Calculated properties

Crystal & Symmetry & System & Method & Remark & Result \\
\hline
C$_{28}$H$_{16}$Cu$_2$FeN$_{12}$ & P$\bar{1}$, #2 & O$_{\mathrm{N}}$ defect, Wyck. 2i, x/a = 0.2, y/b = 0.79, z/c = 0.02 & r²SCAN+rVV10 with HSE06 band edges & - & N$_{unpaired}$ (q = +1) 0.00; N$_{unpaired}$ (q = 0) 1 \\
MgZn$_3$S$_4$ & I$\bar{4}$2m, #121 & (110) surface plane, terminated by Zn$_2$S$_2$ over MgZnS$_2$, from the bulk band edges & DFT-r2SCAN & - & EA 3.65 eV \\
InGaAsP & R3m & (01-18) surface, ending in InP over GaAs, from the bulk band edges & r²SCAN+rVV10 & - & ionisation energy 4.82 eV \\
HgSbAs & R3m, #160 & - & r²SCAN+rVV10 & - & calculated energy band gap 0.00 eV \\
Y$_5$Ga$_3$ & P4/ncc, #130 & (101) surface plane, terminated by Y over half a layer of Ga, Y and 2 Ga & DFT-r2SCAN & - & surface energy σ 1.27 J/m² \\
BaIn$_2$O$_4$ & P2$_1$/m, #11 & F$_{\mathrm{O}}$ defect, crystallographic site 2e, x/a = 0.04, y/b = 0.25, z/c = 0.69 & DFT-HSE06 & - & trap level E$_t$ − E$_v$ (1+/0) 3.67 eV; trap depth E$_c$ − E$_t$ (1+/0) 0.03 eV \\
Zr$_3$TiBi$_2$ & Immm, #71 & (011) surface plane, terminated by half a layer of Bi over Ti & DFT-r2SCAN & - & vacuum work function 3.97 eV \\
BiSbTe3 & P2/m & interstitial Sb, in the growth that favours it most & r²SCAN+rVV10 with HSE06 band edges & further charges may be stable & formation energy with the Fermi level at midgap 1.58 eV \\